Computed values

Compound; Space group; System; Functional; Remark; ²⁹Si a_iso [MHz]; ²⁹Si anisotropic hyperfine parameter b (with A∥ = a + 2b) [MHz]
zinc blende SiGe; F-43m; Mn dopant on a Si site, an ordered alloy, charge -1, spin 2, about Cs symmetry, nucleus: Si with 4 Ge at 2.36 to 2.41 Å, 3.99 Å from the atom with the most spin, mean of 2 alike; PBEsol on HSE06 geometries; "may be spin-contaminated; the isotropic part lacks core polarization"; -6.83; -0.59